DFT results

amorphous Al58Si29B13 oxide | r²SCAN with HSE06's shift (remark: a learned potential made the glass) | theoretical Tauc gap: 6.241 eV | n at 633 nm: 1.581
amorphous TiTaO$_x$ (Ti:Ta = 62:38) | r²SCAN with HSE06's shift (remark: a learned potential made the glass) | theoretical Tauc gap: 4.071 eV | n at 633 nm: 2.319
amorphous GeSiAlO$_x$ (Ge:Si:Al = 68:17:15) | r²SCAN with HSE06's shift (remark: a learned potential made the glass) | theoretical Tauc gap: 4.912 eV | n at 633 nm: 1.602
amorphous aluminum zirconium oxide (Zr/(Al+Zr) = 0.05) | r²SCAN with HSE06's shift (remark: a learned potential made the glass) | theoretical Tauc gap: 5.802 eV | n at 633 nm: 1.712